formula & case & functional & remark & slab deformation energy [eV] & E$_{def}$(adsorbate) [eV] & adsorbate-surface interaction energy E$_{int}$ at the adsorbed geometry [eV] & dispersion component of the adsorption energy from the nonlocal correlation functional [eV] & ΔZPVE upon adsorption [eV] & highest harmonic vibrational frequency of the adsorbate [cm-1] \\
\hline
BF$_{3}$ adsorbate on a clean InP(110) substrate & molecular adsorption, coverage 0.68 nm⁻² & r2SCAN+rVV10 & - & 0.25 & 1.53 & -2.63 & -0.20 & -0.01 & 1206 \\
ClF$_{3}$ on hydroxylated monoclinic HfO$_{2}$(001) with 7.6 bridging OH per nm² & molecular adsorption, coverage 0.95 nm⁻² & r2SCAN+rVV10 & partly dissociated, with a bond stretched by over 18%; at best metastable, as a reacted form is lower in r2SCAN+rVV10 & 0.88 & 1.04 & -3.15 & -0.23 & 0.03 & 664 \\
MoO$_{2}$Cl$_{2}$ on monoclinic ZrO$_{2}$(001) after fluorination to 7.5 bridging F per square nanometre & molecular adsorption, coverage 0.93 nm⁻² & r2SCAN+rVV10 & - & 1.29 & 2.00 & -5.35 & -0.49 & 0.04 & 1043 \\